First-principles data

With hybrid DFT (HSE06), we obtain for MoEuO₄Cl in P1̄, #2 a computed bandgap of 2.1 eV.
Calculations on HfGa₂Cl₄F₂ in C2/m, #12 with r2SCAN+rVV10 yield a ΔE_hull of 119 meV per atom, a cohesion energy of 4.24 eV atom⁻¹, a volumetric mass density of 4.01 g/cc and a formation enthalpy with spin-orbit coupling of -2.045 eV atom⁻¹.
With DFT (r2SCAN), we obtain for Pd₈Nb in I4/mmm, #139 a Pd–Pd nearest-neighbor distance of 2.72 Å and a Nb–Pd nearest-neighbor distance of 2.73 Å.
With r2SCAN shifted to the HSE06 gap, we obtain for Tl₂Zn(H₂P₂O₇)₂·2H₂O in P1̄, #2 a refractive index for 589 nm light polarised at an angle of 34° to the a-axis of 1.65, a real part of the refractive index at 589 nm with the electric field 27° off the b axis of 1.65 and a refractive index at 589 nm at 24° to the c axis of 1.68.